Computed values

NH₂- and NH-covered beta-phase Si₃N₄(0001) (6.0 and 6.0 per nm², respectively), surface N atom (bonded to H and Si, and to Si of the adsorbate; donating an H bond to N; 0.1 Å below the adsorbate-free surface's top heavy atom) beside the adsorbed product of the step N-H* + SiCl4 → N-SiCl3* + HCl, coverage = 0.67/nm2 / r²SCAN+rVV10 (remark: the product may have lower forms) / length of the N–H bond 1.04 Å / length of the N–Si bond 1.74 Å / interatomic distance of the N-Si bond (substrate to adsorbate) 1.66 Å / hydrogen-bond distance from the donated H to the N acceptor 1.78 Å
α-cristobalite SiO2(101) with 4.9 single silanols per nm², N atom (in a molecule with no bond to the surface; bonded to H and 2 C; accepting an H bond from O) of intact adsorbed HNMe2, coverage 0.61 per nm² / r²SCAN+rVV10 / length of the N–H bond 1.02 Å / length of the N–C bond 1.46 Å / H···A contact length of the accepted hydrogen bond (D = O) 1.49 Å / Δz above the uppermost heavy atom of the adsorbate-free surface 1.3 Å
(101̄0)-oriented AlN whose outermost Al atoms each carry one NH₂ and whose outermost N atoms each carry one H, surface N atom (bonded to 2 H and Al, and to Al of the adsorbate; donating 2 H bonds to N; level with the adsorbate-free surface's top heavy atom) beside the adsorbed product of the step N-H* + AlMe2(OiPr) → N-AlMe(OiPr)* + CH4, coverage = 1.08/nm2 / r²SCAN+rVV10 (remark: the product may have lower forms) / length of the N–H bond 1.02 Å / length of the N–Al bond 1.88 Å / interatomic distance of the N-Al bond (substrate to adsorbate) 1.94 Å / H-to-acceptor separation in the shortest hydrogen bond donated to nitrogen 2.15 Å